Simulation summary

r²SCAN predicts that In on Ti's site in amorphous Ti42Si8N50 (mean over sites) (remark: not checked against measurements; a learned potential made the glass) has a substitutional formation energy referenced to bulk In and bulk Ti of 3.82 eV.
r²SCAN gives Ir self-diffusion along the coincidence interface of Ir(111) with bcc Ta(110) (6:5 surface unit cells, twist angle 19.5°, in-plane strain in Ta of 0.8% and -1.3%) (remark: this method missed its lab check; an idealized interface; metastable, as the host can rebuild around the defect; the defect probably lies lower away from the interface) a formation energy of the Ir self-interstitial atom (SIA) of 2.81 eV.
TASK on r²SCAN+rVV10 geometries gives MoS2 (2H polytype, P63/mmc) containing 5.8×10²⁰ Br atoms per cm³ on 1.56% of its S lattice sites (layered bulk, q = 0 dopants in a periodic supercell, cell fixed at the host r2SCAN+rVV10 lattice, dopant site m, spin-orbit coupling not included) (remark: not checked against measurements; another form is close in energy, and other methods may prefer it) a mag. moment/dopant of 1 μB, a Br magnetic moment of 0.06 μB and a magnetic moment μNN on the neighbors of Br of 0.93 μB.
HSE06 on r²SCAN geometries predicts that a Zn atom (bonded to 4 O; to 5 O without the defect; 2.74 Å from the defect) at an O vacancy with one H 2.5 Å away (charge -1; as H on metal; the missing O was bonded to 2 In, 1 Ga and 1 Zn; the metals nearest to the vacant site are In at 1.8 Å, In at 1.9 Å, In at 2.7 Å, In at 3.3 Å and Ga at 3.6 Å) in amorphous multicomponent oxide with In, Ga and Zn cations in a mole ratio of 5:1:3 (remark: such values missed their lab check; a learned potential made the glass; it may ionize in a larger cell; metals trap two of the electrons, and in HSE06 such forms are almost never as stable as charge +1; the sign means little, as η is near 1) has a ⁶⁷Zn C_Q of -20.8 MHz.